DFT results

## B2CaSe6 (space group Cmce)
r2SCAN+rVV10 results
bulk over shear modulus: 2.16
longitudinal sound speed: 3.30 km/s
transverse sound speed: 1.77 km/s
mean sound speed: 1.97 km/s
Debye temperature: 205 K
minimum lattice thermal conductivity: 0.46 W/(m K)

## AgCoF8Ni2 (space group Cmmm)
r2SCAN+U results
bulk over shear modulus: 4.01
longitudinal sound speed: 5.47 km/s
transverse sound speed: 2.37 km/s
mean sound speed: 2.68 km/s
Debye temperature: 347 K
minimum lattice thermal conductivity: 1.1 W/(m K)

## Ge6La11Ni4 (space group C2/m)
r2SCAN results
remark: metallic, and in good metals electrons carry most of the heat
bulk over shear modulus: 2.23
longitudinal sound speed: 3.78 km/s
transverse sound speed: 2.00 km/s
mean sound speed: 2.24 km/s
Debye temperature: 224 K
minimum lattice thermal conductivity: 0.49 W/(m K)

## C7H12Li2O11S (space group P-1)
r2SCAN+rVV10 results
bulk over shear modulus: 1.98
longitudinal sound speed: 5.08 km/s
transverse sound speed: 2.79 km/s
mean sound speed: 3.11 km/s
Debye temperature: 450 K
minimum lattice thermal conductivity: 1.4 W/(m K)

## Ni5Si (space group Cmmm)
r2SCAN results
remark: metallic, and in good metals electrons carry most of the heat
bulk over shear modulus: 2.31
longitudinal sound speed: 6.49 km/s
transverse sound speed: 3.40 km/s
mean sound speed: 3.80 km/s
Debye temperature: 518 K
minimum lattice thermal conductivity: 1.5 W/(m K)

## Ga2RhTi3 (space group P4/mmm)
r2SCAN results
remark: metallic, and in good metals electrons carry most of the heat
bulk over shear modulus: 2.02
longitudinal sound speed: 5.81 km/s
transverse sound speed: 3.17 km/s
mean sound speed: 3.54 km/s
Debye temperature: 424 K
minimum lattice thermal conductivity: 1.1 W/(m K)

## Zn7Zr (space group P4/mmm)
r2SCAN results
remark: metallic, and in good metals electrons carry most of the heat
bulk over shear modulus: 2.76
longitudinal sound speed: 4.44 km/s
transverse sound speed: 2.19 km/s
mean sound speed: 2.46 km/s
Debye temperature: 296 K
minimum lattice thermal conductivity: 0.80 W/(m K)

## GaMn3 (space group Fm-3m)
r2SCAN results
remark: metallic, and in good metals electrons carry most of the heat
bulk over shear modulus: 2.23
longitudinal sound speed: 4.72 km/s
transverse sound speed: 2.50 km/s
mean sound speed: 2.79 km/s
Debye temperature: 340 K
minimum lattice thermal conductivity: 0.90 W/(m K)

## PtSbTi6 (space group Pm-3)
r2SCAN results
remark: metallic, and in good metals electrons carry most of the heat
bulk over shear modulus: 1.95
longitudinal sound speed: 5.65 km/s
transverse sound speed: 3.12 km/s
mean sound speed: 3.47 km/s
Debye temperature: 405 K
minimum lattice thermal conductivity: 1.0 W/(m K)

## Sc3NiPt2Sn3 (space group P-62m)
r2SCAN results
remark: metallic, and in good metals electrons carry most of the heat
bulk over shear modulus: 1.97
longitudinal sound speed: 4.78 km/s
transverse sound speed: 2.63 km/s
mean sound speed: 2.93 km/s
Debye temperature: 329 K
minimum lattice thermal conductivity: 0.79 W/(m K)

## La5S4Se (space group Immm)
r2SCAN+rVV10 results
remark: metallic, and in good metals electrons carry most of the heat
bulk over shear modulus: 2.09
longitudinal sound speed: 4.89 km/s
transverse sound speed: 2.64 km/s
mean sound speed: 2.95 km/s
Debye temperature: 297 K
minimum lattice thermal conductivity: 0.65 W/(m K)

## Mn12P7Th2 (space group P-6)
r2SCAN results
remark: metallic, and in good metals electrons carry most of the heat
bulk over shear modulus: 1.24
longitudinal sound speed: 5.22 km/s
transverse sound speed: 3.25 km/s
mean sound speed: 3.59 km/s
Debye temperature: 437 K
minimum lattice thermal conductivity: 1.1 W/(m K)

## AuCoSc2 (space group P4/mmm)
r2SCAN results
remark: metallic, and in good metals electrons carry most of the heat
bulk over shear modulus: 2.04
longitudinal sound speed: 4.70 km/s
transverse sound speed: 2.56 km/s
mean sound speed: 2.86 km/s
Debye temperature: 327 K
minimum lattice thermal conductivity: 0.81 W/(m K)

## AsSc4SiTe2 (space group P2/m)
r2SCAN results
remark: metallic, and in good metals electrons carry most of the heat
bulk over shear modulus: 1.52
longitudinal sound speed: 5.41 km/s
transverse sound speed: 3.20 km/s
mean sound speed: 3.55 km/s
Debye temperature: 371 K
minimum lattice thermal conductivity: 0.81 W/(m K)

## cesium hexachloroniobate(V) (space group C2/c)
r2SCAN+rVV10 results
bulk over shear modulus: 1.74
longitudinal sound speed: 2.84 km/s
transverse sound speed: 1.62 km/s
mean sound speed: 1.80 km/s
Debye temperature: 176 K
minimum lattice thermal conductivity: 0.37 W/(m K)

## Ba8RhAu4 (space group R-3m)
r2SCAN results
remark: metallic, and in good metals electrons carry most of the heat
bulk over shear modulus: 2.18
longitudinal sound speed: 2.19 km/s
transverse sound speed: 1.17 km/s
mean sound speed: 1.31 km/s
Debye temperature: 111 K
minimum lattice thermal conductivity: 0.20 W/(m K)

## BaIrO5Sr2 (space group Immm)
r2SCAN results
bulk over shear modulus: 2.00
longitudinal sound speed: 5.37 km/s
transverse sound speed: 2.94 km/s
mean sound speed: 3.28 km/s
Debye temperature: 394 K
minimum lattice thermal conductivity: 1.0 W/(m K)

## AlSe3Si (space group P-31m)
r2SCAN+rVV10 results
bulk over shear modulus: 1.73
longitudinal sound speed: 3.91 km/s
transverse sound speed: 2.24 km/s
mean sound speed: 2.49 km/s
Debye temperature: 261 K
minimum lattice thermal conductivity: 0.58 W/(m K)

## Au5V (space group Cmmm)
r2SCAN results
remark: metallic, and in good metals electrons carry most of the heat
bulk over shear modulus: 4.45
longitudinal sound speed: 3.39 km/s
transverse sound speed: 1.41 km/s
mean sound speed: 1.59 km/s
Debye temperature: 184 K
minimum lattice thermal conductivity: 0.52 W/(m K)

## C5H4Br2CuN (space group P2_1/c)
r2SCAN+rVV10 results
bulk over shear modulus: 2.80
longitudinal sound speed: 2.83 km/s
transverse sound speed: 1.39 km/s
mean sound speed: 1.56 km/s
Debye temperature: 197 K
minimum lattice thermal conductivity: 0.56 W/(m K)

## Cr2FeKO8 (space group C2/m)
r2SCAN+U results
bulk over shear modulus: 1.60
longitudinal sound speed: 4.41 km/s
transverse sound speed: 2.57 km/s
mean sound speed: 2.85 km/s
Debye temperature: 344 K
minimum lattice thermal conductivity: 0.87 W/(m K)

## C5H4O3 (space group P21/c)
r2SCAN+rVV10 results
bulk over shear modulus: 2.28
longitudinal sound speed: 3.84 km/s
transverse sound speed: 2.02 km/s
mean sound speed: 2.26 km/s
Debye temperature: 318 K
minimum lattice thermal conductivity: 0.98 W/(m K)

## CrGaS3 (space group Pnma)
r2SCAN results
bulk over shear modulus: 1.71
longitudinal sound speed: 4.71 km/s
transverse sound speed: 2.70 km/s
mean sound speed: 3.00 km/s
Debye temperature: 324 K
minimum lattice thermal conductivity: 0.74 W/(m K)

## Cu5O2(AsO4)2 (space group P-1)
r2SCAN results
bulk over shear modulus: 2.14
longitudinal sound speed: 5.33 km/s
transverse sound speed: 2.86 km/s
mean sound speed: 3.19 km/s
Debye temperature: 420 K
minimum lattice thermal conductivity: 1.2 W/(m K)

## Cu2GaNi2 (space group C2/m)
r2SCAN results
remark: metallic, and in good metals electrons carry most of the heat
bulk over shear modulus: 3.36
longitudinal sound speed: 5.25 km/s
transverse sound speed: 2.43 km/s
mean sound speed: 2.73 km/s
Debye temperature: 362 K
minimum lattice thermal conductivity: 1.1 W/(m K)

## Nb2PRbS10 (space group Pc)
r2SCAN results
bulk over shear modulus: 1.82
longitudinal sound speed: 3.01 km/s
transverse sound speed: 1.70 km/s
mean sound speed: 1.89 km/s
Debye temperature: 192 K
minimum lattice thermal conductivity: 0.42 W/(m K)

## AuO6PdTe (space group C2/c)
r2SCAN results
bulk over shear modulus: 2.66
longitudinal sound speed: 4.80 km/s
transverse sound speed: 2.40 km/s
mean sound speed: 2.69 km/s
Debye temperature: 345 K
minimum lattice thermal conductivity: 0.99 W/(m K)

## CaPd6Sn4 (space group P-6m2)
r2SCAN results
remark: metallic, and in good metals electrons carry most of the heat
bulk over shear modulus: 5.31
longitudinal sound speed: 4.03 km/s
transverse sound speed: 1.57 km/s
mean sound speed: 1.77 km/s
Debye temperature: 197 K
minimum lattice thermal conductivity: 0.56 W/(m K)

## F2NNaO4S2 (space group P2_1/c)
r2SCAN results
bulk over shear modulus: 2.25
longitudinal sound speed: 2.94 km/s
transverse sound speed: 1.55 km/s
mean sound speed: 1.73 km/s
Debye temperature: 212 K
minimum lattice thermal conductivity: 0.57 W/(m K)

## F3Ge (space group Fm-3m)
r2SCAN results
bulk over shear modulus: 3.61
longitudinal sound speed: 5.37 km/s
transverse sound speed: 2.42 km/s
mean sound speed: 2.73 km/s
Debye temperature: 320 K
minimum lattice thermal conductivity: 0.88 W/(m K)

## Sc6Sb2Te3Se (space group C2/m)
r2SCAN results
remark: metallic, and in good metals electrons carry most of the heat
bulk over shear modulus: 1.72
longitudinal sound speed: 4.73 km/s
transverse sound speed: 2.71 km/s
mean sound speed: 3.01 km/s
Debye temperature: 307 K
minimum lattice thermal conductivity: 0.67 W/(m K)

## chalcopyrite GaInP2
r2SCAN results
bulk over shear modulus: 1.74
longitudinal sound speed: 5.52 km/s
transverse sound speed: 3.14 km/s
mean sound speed: 3.49 km/s
Debye temperature: 367 K
minimum lattice thermal conductivity: 0.82 W/(m K)